Relaxed structures from a DFT study of O on As's site at the B core of the 30° Shockley partial in BAs (F-43m)

They can include metastable forms and reference structures, such as a clean host or a free molecule. Learned potentials proposed many of the starting structures, and made any amorphous part.

The defect in the dipole's cell (As287B288O, charge -1), relaxed in r2SCAN:
576
Lattice="18.0959 -16.6167 0.8433 17.1672 16.6167 -0.6945 0 0 13.5337" pbc="T T T"
As 10.552 7.953 -0.268
B 12.526 8.642 -0.171
B 24.26 8.636 -0.205
As 12.541 10.73 -0.154
B 14.579 3.104 -0.053
As 14.527 5.177 -0.11
As 20.4 5.178 -0.081
B 16.484 5.865 -0.086
B 22.338 5.876 -0.123
As 16.465 7.937 -0.101
As 22.319 7.937 -0.138
B 18.421 8.625 -0.095
As 18.427 10.697 -0.075
B 14.52 11.401 -0.088
B 20.38 11.384 -0.093
As 18.513 2.413 -0.012
B 20.448 3.11 -0.032
B 26.131 3.212 -0.036
As 14.565 13.476 -0.025
As 20.406 13.457 -0.041
B 16.54 14.168 0.003
As 10.889 -0.383 0.144
As 16.669 -0.353 0.091
B 12.793 0.329 0.081
B 18.598 0.341 0.074
B 22.657 -2.396 0.231
B 10.935 -2.467 0.252
As 24.711 -5.845 0.38
B 9.052 -5.293 0.403
As 9.044 -3.266 0.395
As 26.691 -3.001 0.424
As 7.092 -5.935 0.501
B 26.681 -5.119 0.47
B 5.182 -2.471 0.61
As 5.242 -0.37 0.747
B 28.704 -2.369 0.774
B 3.347 0.347 0.819
As 34.759 -0.353 0.961
B 32.84 0.35 1.001
As 3.543 2.431 0.998
As 28.833 -0.294 1.147
B 5.551 3.107 1.079
As 5.593 5.187 1.153
B 29.076 3.179 1.272
As 29.124 5.225 1.311
B 7.579 5.856 1.317
B 9.564 8.665 1.389
As 9.645 2.36 1.497
As 27.152 2.531 1.523
As 11.563 5.169 1.496
B 25.234 5.938 1.474
As 13.516 7.947 1.539
As 25.231 7.974 1.47
B 11.607 3.089 1.566
B 23.315 3.136 1.631
As 17.471 5.174 1.618
As 23.31 5.201 1.565
B 13.529 5.868 1.56
B 19.417 5.865 1.61
As 19.397 7.933 1.595
B 15.483 8.63 1.585
B 21.343 8.622 1.566
As 15.494 10.706 1.606
As 21.343 10.685 1.581
B 17.458 11.393 1.626
B 21.525 0.354 1.747
As 15.578 2.411 1.666
As 21.41 2.424 1.679
B 17.522 3.104 1.669
As 17.497 13.467 1.683
B 19.456 14.162 1.676
As 15.737 -14.177 1.811
B 17.715 -13.476 1.817
As 8.077 -0.562 1.845
As 13.756 -0.361 1.801
As 19.598 -0.349 1.772
As 25.385 -0.287 1.768
B 9.889 0.309 1.812
B 15.684 0.339 1.772
As 17.782 -11.406 1.892
B 13.899 -10.706 1.945
B 19.75 -10.715 1.915
As 19.773 -8.639 1.944
B 15.859 -7.949 1.939
As 15.848 -5.88 1.931
B 17.795 -5.187 1.921
As 11.912 -3.143 1.945
As 17.752 -3.116 1.875
B 13.839 -2.434 1.884
B 19.697 -2.42 1.874
As 13.912 -8.642 1.968
B 21.739 -7.95 1.989
As 21.735 -5.87 1.974
B 11.945 -5.213 1.985
B 23.698 -5.169 2.037
As 23.666 -3.089 1.97
B 25.617 -2.35 2.026
As 25.693 -8.659 2.137
B 10.021 -7.986 2.074
As 10.017 -5.937 2.081
B 8.068 -2.565 2.094
As 27.676 -5.85 2.206
B 6.119 -5.251 2.22
B 27.152 0.574 2.185
As 6.13 -3.198 2.257
B 29.663 -5.191 2.373
As 29.705 -3.112 2.444
B 6.334 0.314 2.441
B 31.708 -2.442 2.52
As 2.378 -0.359 2.493
B 0.458 0.347 2.535
As 31.896 -0.357 2.681
B 30.019 0.347 2.756
As 6.551 2.383 2.77
As 30.068 2.449 2.892
B 28.162 5.923 3.029
B 8.575 3.029 3.09
As 8.576 5.138 3.055
As 26.2 5.295 3.147
As 10.552 7.953 3.117
B 26.198 3.291 3.176
B 10.553 5.854 3.151
As 22.319 7.941 3.25
B 12.527 8.639 3.217
B 24.261 8.64 3.188
As 12.543 10.723 3.236
As 12.624 2.399 3.308
As 24.316 2.462 3.305
B 14.577 3.103 3.335
As 14.526 5.177 3.275
As 20.398 5.179 3.307
B 16.484 5.865 3.3
B 22.336 5.88 3.265
As 16.466 7.937 3.283
B 18.422 8.625 3.29
As 18.429 10.697 3.308
B 14.52 11.399 3.301
B 20.383 11.386 3.291
As 20.416 13.459 3.341
B 24.356 0.372 3.411
As 18.508 2.414 3.38
B 20.435 3.11 3.363
As 14.566 13.474 3.366
B 16.54 14.166 3.393
As 18.684 -14.178 3.501
B 14.834 -13.468 3.549
B 20.667 -13.48 3.535
As 10.828 -0.385 3.543
As 16.682 -0.352 3.474
As 22.474 -0.335 3.474
B 12.757 0.327 3.479
B 18.613 0.342 3.458
As 14.872 -11.4 3.612
As 20.726 -11.407 3.608
B 16.823 -10.709 3.597
As 16.838 -8.638 3.626
B 18.793 -7.948 3.632
As 18.782 -5.876 3.623
B 14.868 -5.191 3.623
B 20.737 -5.185 3.646
As 14.827 -3.122 3.579
As 20.694 -3.113 3.592
B 10.926 -2.458 3.639
B 16.763 -2.424 3.555
B 22.64 -2.405 3.617
B 22.706 -10.725 3.674
As 11.001 -8.651 3.742
As 22.729 -8.641 3.698
B 12.941 -7.952 3.674
As 12.929 -5.89 3.667
B 24.704 -7.951 3.795
As 24.711 -5.853 3.762
B 9.038 -5.25 3.791
As 9.018 -3.193 3.787
As 26.7 -3.029 3.799
As 7.09 -5.926 3.892
B 26.687 -5.135 3.851
B 5.201 -2.474 3.994
B 27.226 0.563 4.006
B 28.736 -2.392 4.128
As 5.313 -0.382 4.112
B 3.392 0.34 4.182
As 34.749 -0.357 4.369
As 28.988 -0.32 4.401
B 32.829 0.349 4.412
As 3.549 2.427 4.373
B 5.553 3.104 4.453
As 5.594 5.185 4.533
B 29.133 3.193 4.614
As 27.215 2.513 4.721
As 29.144 5.236 4.681
B 7.58 5.854 4.699
B 9.564 8.664 4.775
As 9.624 2.354 4.881
As 11.559 5.165 4.881
As 23.318 5.198 4.95
B 13.526 5.863 4.945
B 25.246 5.924 4.869
As 13.515 7.943 4.925
As 25.238 7.967 4.864
As 25.526 -0.279 5.026
B 11.595 3.082 4.951
B 23.351 3.132 5.001
As 17.473 5.175 5.004
B 19.42 5.864 4.998
As 19.398 7.932 4.981
B 15.483 8.627 4.969
B 21.344 8.62 4.955
As 15.497 10.701 4.99
As 21.341 10.682 4.969
B 17.461 11.39 5.009
B 15.692 0.34 5.149
As 15.582 2.412 5.054
As 21.431 2.423 5.059
B 17.526 3.104 5.06
As 17.504 13.464 5.065
B 19.462 14.161 5.057
As 15.786 -14.176 5.216
B 17.743 -13.476 5.216
As 13.767 -0.36 5.173
As 19.593 -0.348 5.175
B 9.806 0.3 5.215
B 21.516 0.35 5.154
As 17.792 -11.403 5.279
B 13.916 -10.696 5.324
B 19.756 -10.711 5.301
As 19.777 -8.636 5.329
B 15.865 -7.944 5.323
As 15.85 -5.877 5.316
B 17.796 -5.184 5.306
As 11.915 -3.142 5.323
As 17.752 -3.114 5.261
As 23.68 -3.08 5.347
B 13.842 -2.433 5.264
B 19.695 -2.42 5.262
As 13.92 -8.635 5.351
B 21.743 -7.947 5.374
As 21.74 -5.866 5.357
B 11.948 -5.21 5.366
B 23.706 -5.164 5.418
B 25.645 -2.344 5.388
As 25.693 -8.661 5.522
B 10.025 -7.982 5.453
As 10.019 -5.936 5.454
B 8.049 -2.561 5.527
As 27.673 -5.851 5.594
B 6.117 -5.258 5.613
As 6.121 -3.205 5.654
B 29.658 -5.187 5.761
As 29.696 -3.104 5.834
As 8.05 -0.557 5.807
B 6.245 0.328 5.846
B 31.693 -2.436 5.909
As 2.406 -0.361 5.862
B 0.493 0.347 5.907
As 31.815 -0.345 6.091
B 29.873 0.382 6.169
As 6.529 2.39 6.159
As 30.053 2.464 6.266
As 8.572 5.138 6.441
B 28.178 5.908 6.405
B 8.568 3.03 6.477
B 26.267 3.132 6.484
As 26.245 5.201 6.51
B 10.551 5.854 6.536
As 10.551 7.953 6.502
As 22.324 7.933 6.636
B 12.527 8.639 6.6
B 24.268 8.621 6.579
As 12.544 10.724 6.619
As 12.628 2.4 6.689
As 24.359 2.442 6.673
B 14.577 3.104 6.718
As 14.527 5.177 6.659
As 20.409 5.176 6.693
B 16.484 5.865 6.684
B 22.349 5.871 6.653
As 16.465 7.938 6.668
B 18.421 8.625 6.675
As 18.427 10.697 6.694
B 14.523 11.397 6.68
B 20.38 11.385 6.677
As 14.573 13.47 6.743
As 20.407 13.457 6.728
As 22.567 -0.334 6.835
B 12.792 0.329 6.849
B 18.605 0.342 6.848
B 24.521 0.382 6.757
As 18.527 2.413 6.769
B 20.471 3.109 6.754
B 16.547 14.165 6.77
As 18.709 -14.178 6.889
B 14.837 -13.472 6.93
B 20.682 -13.48 6.92
B 16.761 -2.423 6.94
As 10.888 -0.383 6.912
As 16.673 -0.351 6.862
As 14.875 -11.4 6.996
As 20.732 -11.406 6.991
B 16.826 -10.708 6.982
As 16.841 -8.636 7.01
B 18.796 -7.945 7.017
As 18.787 -5.872 7.006
B 14.867 -5.19 7.008
B 20.743 -5.18 7.029
As 14.824 -3.12 6.964
As 20.705 -3.106 6.974
B 10.935 -2.468 7.02
B 22.659 -2.404 6.996
B 22.71 -10.726 7.058
As 11.001 -8.655 7.124
As 22.732 -8.64 7.082
B 12.943 -7.954 7.057
As 12.927 -5.89 7.052
As 24.71 -5.85 7.147
B 24.705 -7.949 7.179
B 9.053 -5.293 7.172
B 26.683 -5.126 7.238
As 9.043 -3.266 7.164
As 26.689 -3.014 7.187
As 7.096 -5.943 7.28
B 5.182 -2.47 7.38
B 28.711 -2.374 7.523
As 5.242 -0.369 7.515
B 3.348 0.348 7.587
As 34.776 -0.357 7.726
B 32.867 0.349 7.764
As 3.543 2.432 7.767
B 5.551 3.108 7.848
As 28.878 -0.299 7.888
As 5.593 5.188 7.922
B 29.144 3.182 7.992
As 29.148 5.232 8.069
B 7.579 5.857 8.085
As 27.219 2.529 8.161
As 25.258 7.925 8.245
B 9.564 8.668 8.159
As 9.643 2.36 8.264
B 11.604 3.089 8.333
As 11.562 5.169 8.264
As 23.342 5.182 8.335
B 13.527 5.867 8.329
B 25.283 5.851 8.253
As 13.515 7.947 8.309
B 21.346 8.62 8.335
As 21.345 10.683 8.35
As 15.58 2.411 8.435
B 17.526 3.103 8.439
B 23.439 3.123 8.409
As 17.474 5.174 8.386
B 19.422 5.864 8.38
As 19.399 7.932 8.363
B 15.482 8.631 8.353
As 15.494 10.706 8.375
B 17.457 11.394 8.395
B 19.456 14.163 8.445
As 19.616 -0.345 8.542
As 25.421 -0.283 8.535
B 15.685 0.339 8.54
B 21.556 0.35 8.52
As 21.485 2.419 8.453
As 17.498 13.468 8.452
As 15.795 -14.177 8.594
B 17.749 -13.475 8.597
As 17.757 -3.112 8.643
B 19.704 -2.417 8.644
As 8.076 -0.562 8.616
As 13.756 -0.361 8.569
B 9.887 0.309 8.579
As 17.794 -11.403 8.664
B 13.917 -10.698 8.708
B 19.757 -10.712 8.686
As 13.921 -8.636 8.735
As 19.777 -8.636 8.713
B 15.866 -7.944 8.706
As 15.852 -5.876 8.699
As 21.739 -5.867 8.742
B 17.799 -5.183 8.689
As 11.912 -3.143 8.713
As 23.673 -3.083 8.737
B 13.839 -2.434 8.652
B 10.028 -7.987 8.842
B 21.743 -7.946 8.758
As 10.017 -5.938 8.849
B 11.946 -5.213 8.754
B 23.703 -5.165 8.804
B 25.629 -2.346 8.79
As 25.693 -8.657 8.906
B 8.067 -2.566 8.862
B 27.203 0.605 8.851
As 27.675 -5.844 8.977
B 6.121 -5.254 8.991
As 6.13 -3.199 9.026
B 29.661 -5.182 9.143
As 29.702 -3.097 9.209
B 6.333 0.315 9.21
B 31.713 -2.443 9.284
As 2.38 -0.359 9.264
B 0.461 0.348 9.307
As 31.925 -0.363 9.44
B 30.062 0.342 9.493
As 6.551 2.383 9.538
As 30.095 2.435 9.619
As 8.576 5.139 9.823
B 28.176 5.93 9.787
B 8.575 3.029 9.858
B 10.552 5.855 9.918
As 10.552 7.955 9.885
B 24.272 8.618 9.949
B 26.467 3.141 9.991
As 14.525 5.176 10.041
As 26.269 5.204 9.959
B 22.352 5.869 10.029
As 16.465 7.937 10.05
As 22.326 7.932 10.013
B 12.525 8.643 9.984
As 12.54 10.73 10.004
As 12.622 2.398 10.073
As 18.525 2.413 10.14
As 24.452 2.443 10.127
B 14.575 3.102 10.1
B 20.465 3.106 10.122
As 20.41 5.174 10.07
B 16.483 5.865 10.066
B 18.421 8.626 10.056
As 18.429 10.698 10.075
B 14.518 11.401 10.069
B 20.383 11.387 10.058
As 14.562 13.476 10.136
As 20.415 13.46 10.108
As 16.686 -0.352 10.239
As 22.51 -0.329 10.248
B 12.756 0.327 10.245
B 18.62 0.342 10.222
B 24.407 0.373 10.195
B 16.536 14.168 10.161
As 18.694 -14.178 10.281
B 14.85 -13.466 10.31
B 20.673 -13.478 10.311
As 14.828 -3.122 10.346
B 16.764 -2.424 10.322
As 10.827 -0.386 10.309
As 14.872 -11.405 10.379
As 20.729 -11.404 10.378
B 16.823 -10.709 10.367
B 22.708 -10.722 10.444
As 16.838 -8.639 10.394
B 12.942 -7.954 10.44
B 18.794 -7.946 10.401
As 12.93 -5.892 10.435
As 18.785 -5.873 10.391
B 14.868 -5.192 10.39
B 20.742 -5.179 10.414
As 20.704 -3.107 10.361
B 10.925 -2.459 10.406
B 22.655 -2.395 10.387
As 11.006 -8.651 10.507
As 22.732 -8.636 10.466
As 24.714 -5.843 10.531
B 24.706 -7.944 10.564
B 9.039 -5.253 10.558
B 26.687 -5.119 10.622
As 9.018 -3.195 10.554
As 26.698 -3.003 10.567
B 27.377 0.861 10.618
As 7.096 -5.939 10.655
B 5.2 -2.472 10.76
B 28.708 -2.346 10.88
As 5.312 -0.381 10.88
O 27.49 2.425 10.934
B 3.391 0.341 10.952
As 34.745 -0.354 11.141
As 28.996 -0.256 11.144
As 3.551 2.427 11.145
B 32.822 0.35 11.184
B 28.897 3.046 11.24
B 5.555 3.105 11.223
As 5.596 5.187 11.301
As 29.068 5.157 11.435
B 7.581 5.856 11.467
B 9.564 8.669 11.542
As 9.624 2.354 11.648
As 11.559 5.165 11.647
B 25.261 5.894 11.641
As 25.245 7.947 11.626
B 11.595 3.082 11.717
As 23.326 5.189 11.717
B 13.526 5.864 11.711
As 13.515 7.944 11.69
As 19.398 7.931 11.743
B 15.482 8.628 11.735
B 21.344 8.619 11.715
As 21.342 10.681 11.732
As 25.605 -0.14 11.821
As 15.581 2.411 11.814
As 21.448 2.421 11.819
B 17.525 3.104 11.816
B 23.379 3.127 11.773
As 17.473 5.174 11.766
B 19.42 5.864 11.758
As 15.496 10.703 11.757
B 17.459 11.392 11.776
As 17.501 13.466 11.832
B 19.46 14.163 11.824
As 13.767 -0.361 11.938
As 19.596 -0.349 11.938
B 15.691 0.339 11.913
B 21.522 0.35 11.917
As 15.762 -14.176 11.99
B 17.73 -13.474 11.99
As 17.788 -11.403 12.049
As 17.75 -3.118 12.027
B 13.841 -2.434 12.03
B 19.696 -2.421 12.028
B 9.806 0.3 11.982
B 13.872 -10.753 12.087
B 19.754 -10.709 12.07
As 13.894 -8.668 12.117
As 19.778 -8.632 12.097
B 15.849 -7.965 12.09
B 21.747 -7.938 12.142
As 15.841 -5.889 12.082
As 21.749 -5.852 12.125
B 11.947 -5.213 12.133
B 17.791 -5.192 12.073
As 11.915 -3.144 12.09
As 23.705 -3.038 12.118
B 10.026 -7.988 12.218
As 10.018 -5.94 12.22
B 23.721 -5.138 12.187
B 25.687 -2.262 12.16
As 25.693 -8.658 12.289
B 8.049 -2.562 12.293
As 27.671 -5.843 12.36
B 6.117 -5.257 12.371
As 6.121 -3.205 12.416
B 29.65 -5.168 12.522
As 29.679 -3.074 12.597
As 8.05 -0.557 12.574
As 2.401 -0.359 12.631
B 6.246 0.329 12.613
B 31.682 -2.426 12.675
B 0.486 0.349 12.678
As 31.791 -0.336 12.862
As 6.532 2.39 12.926
B 29.833 0.379 12.952
As 29.882 2.447 13.005
B 8.569 3.03 13.244
As 8.573 5.138 13.208
B 28.151 5.887 13.177
As 26.216 5.21 13.315
B 10.552 5.854 13.301
B 24.497 0.407 13.535
As 12.629 2.4 13.453
As 24.307 2.459 13.487
As 22.555 -0.327 13.605
As 18.699 -14.177 13.658
B 14.733 -13.479 13.671
B 20.677 -13.479 13.688
B 16.806 -10.719 13.746
As 14.821 -3.125 13.729
As 20.704 -3.105 13.74
B 16.758 -2.426 13.705
As 14.842 -11.415 13.761
As 20.731 -11.406 13.758
B 22.709 -10.725 13.825
As 16.83 -8.645 13.776
As 22.732 -8.639 13.848
B 12.932 -7.965 13.824
B 18.789 -7.95 13.782
As 12.923 -5.897 13.817
As 18.783 -5.876 13.772
B 14.862 -5.196 13.774
B 20.741 -5.18 13.796
As 10.993 -8.67 13.889
B 24.705 -7.946 13.945
